Calculated properties

- ramsdellite TiO2, Re replacing Ti (ReTi), on 1 of 8 sublattice sites: PBEsol (remark: doubtful) calculated widest gap in the density of states around EF 1.774 eV; vs lab value: undoped TiO2 (phase not stated): band gap 3.2 eV